Computed values

Compound & System & Theory & Remark & Result \\
\hline
interstitial O in amorphous In-Zn oxide (In:Zn = 1:3) & at a site where it rests at charge 0 as a peroxide ion, with O bonded to Zn at 1.94 Å, Zn at 2.09 Å, In at 2.42 Å, and O bonded to Zn at 2.01 Å, In at 2.16 Å, Zn at 2.50 Å & HISS & a learned potential made the glass; not checked against measurements, and a related check on crystals missed; a single hole may be bound too weakly; one site in one model & effective correlation energy U -0.56 eV \\
peroxide defect formed by hole self-trapping (charge state +2) in amorphous In-Ga-Zn-O (In:Ga:Zn = 4:1:1) & located within a few Å of an O atom contributing to the VBM, whose bonds to In were originally 2.05, 2.11 and 2.15 Å long & HSE06 (relaxed in HSE06) & a learned potential made the glass; not checked against measurements, and a related check on crystals missed; one site in one model & effective correlation energy U -0.17 eV \\
silicon vacancy (V_Si) in the vicinity of the Si(001)-Si$_{3}$N$_{4}$ interface & 3.8 Å deep on the Si side of interface 2, 4 Si bonds at the site & HISS & one site in one model; includes a wider rearrangement of the stack; the same calculation in HSE06 missed its lab check & effective correlation energy U_eff at charge state -1 0.69 eV \\
near-interfacial V_O in model 2 of an amorphous SiO$_{2}$/InGaZnO$_{4}$ bilayer, both layers amorphous & within a-SiO$_{2}$, 4.4 Å beyond interface 1, first shell of 2 Si & HISS & one site in one model; a nearby site is lower; a lower state of another sort isn't counted; not converged with the cell's size; the same calculation in HSE06 missed its lab check & effective correlation energy U_eff at charge state +1 -0.87 eV \\
oxygen vacancy near the Al$_{2}$O$_{3}$/GaN(0001) interface & Al$_{2}$O$_{3}$/GaN interface #2 (N-polar, (000$\bar{1}$)), 1.1 Å on the amorphous Al$_{2}$O$_{3}$ side, bonded to 3 Al & DFT (r2SCAN) & one site in one model; a nearby site is lower; a lower state of another sort isn't counted; the defect moves or rebonds away from this site; a lower structure may be missing; the same calculation in HSE06 missed its lab check & effective correlation energy U_eff at charge state +1 0.11 eV \\
oxygen interstitial defect in a-In-Ga-O, In/Ga = 1/5 & peroxide dumbbell when relaxed at charge 0, O–Ga 1.89 Å and O–In 2.19 Å at one end, O–Ga 1.92/1.99 Å at the other & hybrid DFT (HSE06) & a learned potential made the glass; not checked against measurements, and a related check on crystals missed; a single hole may be bound too weakly; one site in one model; a lower form of another sort isn't counted & effective correlation energy U -0.90 eV \\
interstitial H near the interface of amorphous Al2O3 on β-Ga2O3(-201) & 0.0 Å into the β-Ga2O3 from interface 2, bonded to 1 O at charge +1, bonded to 1 Ga at charge -1 & TASK & one site in one model; the H stays a proton, with its electrons on the stack's own atoms; its depth differs with its charge; the same calculation in HSE06 missed its lab check & effective correlation energy U_eff at charge state 0 -2.91 eV \\
S vacancy near the interface of an amorphous SiO$_{2}$ layer on a MoS$_{2}$ monolayer & depth 1.5 Å in the MoS$_{2}$ monolayer from interface 2, 3 Mo neighbours & HSE06+D3(BJ) & one site in one model; a nearby site is lower; the defect moves or rebonds away from this site; not converged with the cell's size; a broken-symmetry spin state; this method missed its lab check & effective correlation energy U_eff at charge state 0 1.10 eV; effective correlation energy U_eff at charge state -1 0.98 eV \\
nitrogen incorporated in place of oxygen in an amorphous In-Ga-O network (In-to-Ga ratio of 2 to 1) & nearest neighbors of the original O atom: Ga (1.85 Å), In (2.17 Å), In (2.18 Å), Ga (2.23 Å) & DFT (r2SCAN) & a learned potential made the glass; not checked against measurements, and a related check on crystals missed; a single hole may be bound too weakly; one site in one model & effective correlation energy U -0.11 eV \\
interstitial O in non-crystalline In$_{2}$O$_{3}$ & site relaxing to a peroxide at q = 0, d(O–In) = 2.15, 2.40 Å on the first O and 2.20, 2.23, 2.26 Å on the second & DD-PBE0 & a learned potential made the glass; not checked against measurements, and a related check on crystals missed; a single hole may be bound too weakly; one site in one model & effective correlation energy U -1.03 eV \\
O interstitial in amorphous In-Ga-Zn-O (In:Ga:Zn = 1:1:4) & peroxide dumbbell when relaxed at charge 0, O–Zn 2.00 Å and O–In 2.23 Å at one end, O–Zn 1.97/1.98 Å at the other & HSE06 (relaxed in HSE06) & a learned potential made the glass; not checked against measurements, and a related check on crystals missed; one site in one model; includes a lasting rearrangement of the glass; a lower form of another sort isn't counted & effective correlation energy U -0.57 eV \\
near-interfacial H_i defect in an a-ZrO$_{2}$/a-Al$_{2}$O$_{3}$ stack & 0.6 Å inside a-Al$_{2}$O$_{3}$ from interface 1, coordinated by 1 O (q = +1) or by 1 Al and 1 Zr (q = -1) & HISS & one site in one model; the H stays a proton, with its electrons on the stack's own atoms; the same calculation in HSE06 missed its lab check & effective correlation energy U_eff at charge state 0 -1.83 eV \\
substitutional N at the O site in amorphous Ga$_{2}$O$_{3}$ & on a threefold-coordinated O site with Ga neighbors at 1.81, 1.87 and 1.92 Å in the pristine host & DFT (r2SCAN) & a learned potential made the glass; not checked against measurements, and a related check on crystals missed; a single hole may be bound too weakly; one site in one model & effective correlation energy U 0.13 eV \\
oxygen vacancy near the a-HfO$_{2}$/a-InGa$_{3}$Zn$_{2}$O$_{8}$ interface & at a depth of 5.0 Å in amorphous InGa$_{3}$Zn$_{2}$O$_{8}$ from interface 2, with 2 Ga and 1 In nearest neighbors & HISS & one site in one model; a nearby site is lower; a lower state of another sort isn't counted; includes a wider rearrangement of the stack; not converged with the cell's size; a lower structure may be missing; the same calculation in HSE06 missed its lab check & effective correlation energy U_eff at charge state +1 -2.70 eV \\
O$_{2}$_i molecule in a-In-Ga-Zn-O at an In:Ga:Zn atomic ratio of 2:1:1 & at a site beside a void where it rests at charge 0 as a triplet O2 molecule, with O bonded to no metal, and O bonded to Zn at 2.38 Å, In at 2.63 Å & HSE06 (relaxed in HSE06) & a learned potential made the glass; not checked against measurements, and a related check on crystals missed; one site in one model & effective correlation energy U -0.24 eV \\
threefold-coordinated Si atom bonded to two Ge and one O close to the interface between a HfO$_{2}$/SiO$_{2}$ bilayer and Si$_{0.75}$Ge$_{0.25}$(001) epitaxially strained to Si & in Si$_{0.75}$Ge$_{0.25}$, 0.4 Å from interface 4 (lower (001) face of Si$_{0.75}$Ge$_{0.25}$, against SiO$_{2}$) & HISS & one site in one model; the same calculation in HSE06 failed its lab check on Si and SiC & effective correlation energy U_eff at charge state 0 0.97 eV \\
interstitial molecular O$_{2}$ in amorphous gallium zinc oxide (Ga:Zn = 1:5) & at a site beside a void where it rests at charge 0 as a triplet O2 molecule, with O bonded to Zn at 2.29 Å, and O bonded to Zn at 2.44 Å & DD-PBE0 & a learned potential made the glass; not checked against measurements, and a related check on crystals missed; one site in one model; includes a lasting rearrangement of the glass & effective correlation energy U 0.19 eV \\
interstitial H in the SiO$_{2}$/Si(111) interface region & 0.1 Å from interface 2 in a-SiO$_{2}$, bonded to 2 Si for q = +1 and to 1 Si for q = -1 & TASK & one site in one model; the same calculation in HSE06 missed its lab check & effective correlation energy U_eff at charge state 0 -0.10 eV \\
interstitial O in amorphous In-Ga-Zn oxide (In:Ga:Zn = 2:1:3) & at a site where it rests at charge 0 as a peroxide ion, with O bonded to Zn at 2.01 Å, Zn at 2.01 Å, Zn at 2.05 Å, and O bonded to Zn at 1.92 Å, In at 2.20 Å & HISS & a learned potential made the glass; not checked against measurements, and a related check on crystals missed; a single hole may be bound too weakly; one site in one model & effective correlation energy U -0.98 eV \\
N on O's site in amorphous In-Ga-Zn oxide (In:Ga:Zn = 2:3:1) & at an O site originally bonded to Ga at 1.86 Å, Ga at 2.06 Å, In at 2.20 Å, In at 2.23 Å & HISS & a learned potential made the glass; not checked against measurements, and a related check on crystals missed; a single hole may be bound too weakly; one site in one model & effective correlation energy U -0.19 eV \\
O interstitial in amorphous In-Ga-Zn-O (In:Ga:Zn = 1:4:1) & at a site where it rests at charge 0 as a peroxide ion, with O bonded to Ga at 1.91 Å, Zn at 1.94 Å, and O bonded to Ga at 1.86 Å, In at 2.26 Å & DFT (r2SCAN) & a learned potential made the glass; not checked against measurements, and a related check on crystals missed; a single hole may be bound too weakly; one site in one model; includes a lasting rearrangement of the glass & effective correlation energy U -0.63 eV \\
interstitial H near the interface of HfO$_{2}$/SiO$_{2}$ on Si(001) & SiO$_{2}$/Si(001) interface 1 (upper Si face), 0.2 Å into the a-SiO$_{2}$, bound to 2 Si in the +1 charge state and 1 Si in the -1 state & TASK & one site in one model; its depth differs with its charge; the same calculation in HSE06 missed its lab check & effective correlation energy U_eff at charge state 0 -0.63 eV \\
N on O's site in amorphous Ga-Zn oxide (Ga:Zn = 2:1) & at an O site originally bonded to Ga at 1.86 Å, Ga at 1.92 Å, Ga at 2.02 Å & HSE06 (relaxed in HSE06) & a learned potential made the glass; not checked against measurements, and a related check on crystals missed; one site in one model; includes a lasting rearrangement of the glass & effective correlation energy U 0.11 eV \\
near-interfacial O_i defect in an a-Al$_{2}$O$_{3}$/a-InGa$_{3}$Zn$_{2}$O$_{8}$ stack & 1.6 Å inside a-InGa$_{3}$Zn$_{2}$O$_{8}$ from interface 2, coordinated by 1 O (q = +2) or by 2 Ga and 1 Zn (q = -2) & DFT (r2SCAN) & one site in one model; includes a wider rearrangement of the stack; the same calculation in HSE06 missed its lab check & effective correlation energy U_eff at charge state 0 0.53 eV; effective correlation energy U_eff at charge state -1 -0.64 eV \\
nitrogen incorporated in place of oxygen in an amorphous InGaZnO$_{4}$ network quenched at 3 kelvin per picosecond & parent site O, CN = 3: Ga (1.82 Å), Zn (1.91 Å), In (2.07 Å) & DFT (r2SCAN) & a learned potential made the glass; not checked against measurements, and a related check on crystals missed; a single hole may be bound too weakly; one site in one model; in a larger cell the conduction band may take its electrons & effective correlation energy U 0.85 eV \\
oxygen vacancy near the a-Al$_{2}$O$_{3}$/a-InGaZnO$_{4}$ interface & within a-Al$_{2}$O$_{3}$, 5.1 Å beyond interface 1, first shell of 4 Al & hybrid DFT (HSE06) & one site in one model; a nearby site is lower; a lower state of another sort isn't counted; a lower structure may be missing; this method missed its lab check & effective correlation energy U_eff at charge state +1 -0.28 eV \\
interstitial H near the orthorhombic Hf$_{0.5}$Zr$_{0.5}$O$_{2}$(100)/amorphous SiO$_{2}$ interface & 2.8 Å inside a-SiO$_{2}$ from interface 2, coordinated by 1 O (q = +1) or by 1 Si and 1 Zr (q = -1) & HISS & one site in one model; its depth differs with its charge; the same calculation in HSE06 missed its lab check & effective correlation energy U_eff at charge state 0 -2.67 eV \\
Ge vacancy near the interface of pseudomorphic Si$_{0.5}$Ge$_{0.5}$ on Si(001) & distance into Si$_{0.5}$Ge$_{0.5}$ from interface 1: 2.1 Å, first coordination shell of 2 Ge and 2 Si & HISS & one site in one model; the same calculation in HSE06 missed its lab check & effective correlation energy U_eff at charge state -1 0.27 eV \\
oxygen interstitial defect in a-In-Zn-O, In/Zn = 1/1 & at a site where it rests at charge 0 as a peroxide ion, with O bonded to Zn at 1.98 Å, Zn at 2.10 Å, In at 2.62 Å, and O bonded to Zn at 2.03 Å, In at 2.11 Å & DD-PBE0 & a learned potential made the glass; not checked against measurements, and a related check on crystals missed; a single hole may be bound too weakly; one site in one model & effective correlation energy U -1.15 eV \\
N on O's site in amorphous In-Ga oxide (In:Ga = 1:2) & at an O site originally bonded to Ga at 1.86 Å, Ga at 1.87 Å, Ga at 2.06 Å & DFT (r2SCAN) & a learned potential made the glass; not checked against measurements, and a related check on crystals missed; a single hole may be bound too weakly; one site in one model & effective correlation energy U 0.45 eV \\
O vacancy near the interface of monoclinic-phase HfO$_{2}$(001) on an amorphous SiO$_{2}$ layer & in monoclinic HfO$_{2}$, 2.6 Å from interface 2, at a 4-Hf coordinated site & HISS & one site in one model; the same calculation in HSE06 missed its lab check & effective correlation energy U_eff at charge state +1 0.23 eV \\
oxygen interstitial defect in a-In-Ga-O, In/Ga = 3/1 & site optimized at q = 0 to a peroxide unit, with In neighbors 2.12 and 2.24 Å from one O and 2.20 and 2.28 Å from the other & HISS & a learned potential made the glass; not checked against measurements, and a related check on crystals missed; a single hole may be bound too weakly; one site in one model & effective correlation energy U -1.00 eV \\